Simulation summary

According to r2SCAN+D4, GaN5S5Cl4 (P1) has a magnetic moment per atom of 0.00 μB/atom.
According to DFT-PBE, LaPd2B2C (I4/mmm) has a magnetic moment per atom of 0.00 μB/atom.
According to r2SCAN+rVV10, Pb2AuI7 (P-1) has a magnetic moment per atom of 0.00 μB/atom.
According to DFT-r2SCAN, HfTiMo (P3m1) has a magnetic moment per atom of 0.00 μB/atom.